First-principles data

| compound | space group | case | method | absolute Seebeck coefficient S(T = 300 K) at doping level N = 1e+18 cm⁻³ [μV/K] | absolute Seebeck coefficient S(T = 300 K) at doping level N = 1e+19 cm⁻³ [μV/K] | absolute Seebeck coefficient S(T = 300 K) at doping level N = 1e+20 cm⁻³ [μV/K] | absolute Seebeck coefficient S(T = 300 K) at doping level N = 1e+21 cm⁻³ [μV/K] |
|---|---|---|---|---|---|---|---|
| Hg₃ZnS₄ | P4̄3m | valence-band holes | HSE06 + SOC | 600 | 402 | 210 | 64 |